Calculated properties

We ran r²SCAN on MoNiKF<sub>6</sub> [F-43m] and found that its magnetic moment is 0.56 Bohr magnetons per atom.
We ran r²SCAN on Ti<sub>2</sub>SbP [P6<sub>3</sub>/mmc] and found that its magnetic moment is 0.00 Bohr magnetons per atom.
We ran r²SCAN on KSiBO4 [C2] and found that its magnetic moment is 0.00 Bohr magnetons per atom.
When Mn<sub>6</sub>ScGe<sub>6</sub> [P6/mmm] is calculated with r²SCAN, the magnetic moment is 0.00 Bohr magnetons per atom.